DFT results

Q: What does DFT-r2SCAN give for monoclinic Sr3In2 (C2/c) (remark: metallic, and in good metals electrons carry most of the heat)?
A: The ratio of bulk modulus to shear modulus is 1.95, the longitudinal wave speed c_L is 3.15 km/s, the transverse elastic wave velocity v_t is 1.74 km/s, the v_m is 1.94 km/s, the θ_D is 173 K and the minimum lattice thermal conductivity is 0.33 W/(m·K).

Task: estimate the DFT-r2SCAN result for CoRh2Ir8 (C2/m).
Answer: Co 3d electron count per atom (filled states) 7.6, mean energy of the filled cobalt 3d states measured from the Fermi level -2.70 eV, Rh 4d electron count per atom (filled states) 8.2, mean energy of the filled rhodium 4d states measured from the Fermi level -3.37 eV, Ir 5d electron count per atom (filled states) 7.8 and mean energy of the filled iridium 5d states measured from the Fermi level -3.85 eV

Q: What does DFT-r2SCAN give for hexagonal Y3Ir2AgIn3 (P-62m)?
A: The elastic tensor component C11 is 147 GPa, the elastic tensor component C12 is 80.9 GPa, the elastic tensor component C13 is 87.2 GPa, the elastic tensor component C33 is 122 GPa and the elastic tensor component C44 is 57.1 GPa.

Q: What does DFT-r2SCAN give for rhombohedral Sc3AgZn8 (R3m)?
A: The theoretical bandgap energy is 0.0 eV.

Q: What does DFT-r2SCAN give for orthorhombic Cu2Au6Al (Fmmm)?
A: The minimum Cu–Au interatomic distance is 2.65 Å and the minimum Au–Al interatomic distance is 2.67 Å.

Task: estimate the DFT-r2SCAN result for tetragonal Cu5Al4 (I4/mmm).
Answer: average volume per atom 13 A^3/atom

Q: What does r2SCAN+U give for tetragonal FrMoF4 (P4/mbm)?
A: The average Bader charge of Fr is 0.95 e, the average Bader charge of Mo is 2.19 e and the average Bader charge of F is -0.78 e.

Q: What does DFT-r2SCAN give for cubic CuF3 (copper(III) fluoride) (Im-3)?
A: The average atomic basin volume of copper from Bader analysis is 6.9 Å^3 and the average atomic basin volume of fluorine from Bader analysis is 13.1 Å^3.